| Formula | Space group | Case | Method | Remark | Result |
|---|---|---|---|---|---|
| MgYCu₂ | P6₃/mmc | - | optB88-vdW | doubtful: it includes the strain energy of another functional's geometry | energy of formation -0.26 eV/atom |
| Cu₂AlBSe₄ | I4̄ | [001] axis strained uniaxially by +1.5% | HSE06 | - | calculated band gap 2.62 eV |
| Sm₃CoSn | Pm3̄m | at the lattice parameters of La₃CoSn | PBEsol+SOC | doubtful | density of states within about 0.2 eV of the Fermi level 5.529 states/eV per atom; largest spin moment on one atom 5.436 μB; largest orbital moment on one atom, in size 1.827 μB |
| Ba₂LaTaO₆ | R3̄ | [11̄00] axis strained uniaxially by +1.6% | MACE-MPA-0 (machine-learned potential) | - | volume 16.7 Å³/atom |
| Hf₃Zn₂In | P4/mmm | - | PET-OMat-S (machine-learned potential) | - | lowest optical phonon at the zone centre (negative if imaginary) 61.26 cm⁻¹ |
| Mg₃CdTeS₃ | R3m | - | r2SCAN | - | hole mass (harmonic mean over directions) 0.597 m_e; highest zone-centre vibration of the computed cell 319.2 cm⁻¹; energy of mixing from Mg3CdTe4 and Mg3CdS4 in the P-43m structure 41.62 meV/atom |
| Au₃CuCl₄ | I4̄2m | - | HSE06 | - | calculated band gap 0.93 eV |
| SrCaPt₃Zn | R3m | [11̄00] axis strained uniaxially by +1.5% | r2SCAN | - | lowest optical phonon at the zone centre (negative if imaginary) 76.28 cm⁻¹ |